First-principles data

r²SCAN+rVV10 gives MgCd₂Pb₃O₆ (#44) a CBM effective mass of 0.39 m0.
DFT-PBE gives InGa2Sb3 (Imm2) a lowest zone-centre optic mode frequency (negative when imaginary) of 44.46 cm-1.
DFT-PBE gives the (112̄0) face of Pb₄SnSe₅ (#166) (8.6 Å thick film) (remark: doubtful: it includes the strain energy of another functional's geometry) a surface energy σ of 0.26 J/m².
DFT-PBEsol gives a (112̄0) slab of ScB₂ (roughly 11 Å in thickness, outermost Sc sites occupied by Zr) an average nearest-neighbor distance ⟨d_NN⟩ of 1.996 Å, a thickness between the outermost atoms of 9.565 Å and a distance from a substituted site to the nearest host atom in the film of 2.551 Å.